{"compound": "PtPd6Fe5", "space_group": "No. 71", "method": "DFT-r2SCAN", "mean net atomic charge of Fe from Bader analysis [e]": 0.65, "mean net atomic charge of Pd from Bader analysis [e]": -0.44, "mean net atomic charge of Pt from Bader analysis [e]": -0.61}
{"compound": "Rh2NiS4", "space_group": "No. 74", "method": "DFT-r2SCAN", "mean net atomic charge of Ni from Bader analysis [e]": 0.69, "mean net atomic charge of Rh from Bader analysis [e]": 0.49, "mean net atomic charge of S from Bader analysis [e]": -0.42}
{"compound": "ScHf5Co6", "space_group": "Immm", "method": "DFT-r2SCAN", "mean net atomic charge of Sc from Bader analysis [e]": 1.49, "mean net atomic charge of Hf from Bader analysis [e]": 1.37, "mean net atomic charge of Co from Bader analysis [e]": -1.39}
{"compound": "Ba3TeO4Br2", "space_group": "Amm2", "method": "r2SCAN+rVV10", "mean net atomic charge of Ba from Bader analysis [e]": 1.56, "mean net atomic charge of Te from Bader analysis [e]": 2.24, "mean net atomic charge of Br from Bader analysis [e]": -0.81, "mean net atomic charge of O from Bader analysis [e]": -1.33}
{"compound": "RbFeSi3O8", "space_group": "P-1", "method": "r2SCAN+U", "mean net atomic charge of Rb from Bader analysis [e]": 0.90, "mean net atomic charge of Fe from Bader analysis [e]": 1.94, "mean net atomic charge of Si from Bader analysis [e]": 3.34, "mean net atomic charge of O from Bader analysis [e]": -1.61}
{"compound": "Al2ZnCu4Sc", "space_group": "No. 166", "method": "DFT-r2SCAN", "mean net atomic charge of Sc from Bader analysis [e]": 1.53, "mean net atomic charge of Cu from Bader analysis [e]": -1.04, "mean net atomic charge of Zn from Bader analysis [e]": 0.17, "mean net atomic charge of Al from Bader analysis [e]": 1.22}
{"compound": "CaGeS2", "space_group": "No. 26", "method": "DFT-r2SCAN", "mean net atomic charge of Ca from Bader analysis [e]": 1.52, "mean net atomic charge of Ge from Bader analysis [e]": 0.76, "mean net atomic charge of S from Bader analysis [e]": -1.14}
{"compound": "SnRbGeTe3", "space_group": "No. 63", "method": "r2SCAN+rVV10", "mean net atomic charge of Rb from Bader analysis [e]": 0.79, "mean net atomic charge of Sn from Bader analysis [e]": 0.73, "mean net atomic charge of Ge from Bader analysis [e]": 0.33, "mean net atomic charge of Te from Bader analysis [e]": -0.62}
{"compound": "B19 IrW", "method": "DFT-r2SCAN", "mean net atomic charge of W from Bader analysis [e]": 0.92, "mean net atomic charge of Ir from Bader analysis [e]": -0.92}
{"compound": "Sr2SnS5", "space_group": "P21212", "method": "DFT-r2SCAN", "mean net atomic charge of Sr from Bader analysis [e]": 1.55, "mean net atomic charge of Sn from Bader analysis [e]": 1.62, "mean net atomic charge of S from Bader analysis [e]": -0.95}
{"compound": "NbBaO2N", "space_group": "No. 99", "method": "DFT-r2SCAN", "mean net atomic charge of Ba from Bader analysis [e]": 1.56, "mean net atomic charge of Nb from Bader analysis [e]": 2.57, "mean net atomic charge of O from Bader analysis [e]": -1.33, "mean net atomic charge of N from Bader analysis [e]": -1.48}
{"compound": "Ni2NdGe2", "space_group": "No. 139", "method": "DFT-r2SCAN", "mean net atomic charge of Nd from Bader analysis [e]": 1.58, "mean net atomic charge of Ni from Bader analysis [e]": -0.33, "mean net atomic charge of Ge from Bader analysis [e]": -0.46}
{"compound": "AlGaY", "space_group": "No. 12", "method": "DFT-r2SCAN", "mean net atomic charge of Y from Bader analysis [e]": 1.50, "mean net atomic charge of Ga from Bader analysis [e]": -1.71, "mean net atomic charge of Al from Bader analysis [e]": 0.22}
{"compound": "CdFe3C4O12", "space_group": "No. 1", "method": "r2SCAN+U", "mean net atomic charge of Cd from Bader analysis [e]": 1.44, "mean net atomic charge of Fe from Bader analysis [e]": 1.56, "mean net atomic charge of C from Bader analysis [e]": 2.39, "mean net atomic charge of O from Bader analysis [e]": -1.31}
{"compound": "ZrMnO3", "space_group": "No. 185", "method": "r2SCAN+U", "mean net atomic charge of Mn from Bader analysis [e]": 1.50, "mean net atomic charge of Zr from Bader analysis [e]": 2.66, "mean net atomic charge of O from Bader analysis [e]": -1.39}
{"compound": "MnV3Hf2", "space_group": "No. 166", "method": "DFT-r2SCAN", "mean net atomic charge of Hf from Bader analysis [e]": 1.02, "mean net atomic charge of V from Bader analysis [e]": -0.25, "mean net atomic charge of Mn from Bader analysis [e]": -1.29}